Within HSE06@PBE, Ba2OI2 (Ibam) is found to have a calculated minimum direct energy gap of 4.481 eV.
Experiment gives KF (rock-salt, Fm-3m) at ambient pressure a band gap of 11.0 eV (approximate). Within optB88-vdW, KF (Fm-3m) (at 4 GPa) is found to have a calculated minimum direct energy gap of 6.778 eV.
In experiments on Nb2O5 (orthorhombic, Pbam), the band gap is 3.5 eV. Within PBE+D3(BJ), niobia (Nb2O5) (P2_1/m) is found to have a calculated minimum direct energy gap of 2.903 eV.
Within HSE06@PBE, hexagonal GST147 (+2.25% shear strain between [11-20] and [0001]) (remark: doubtful: the step to a band edge, which was taken from another method's bands, may not hold here) is found to have a calculated minimum direct energy gap of 0.239 eV.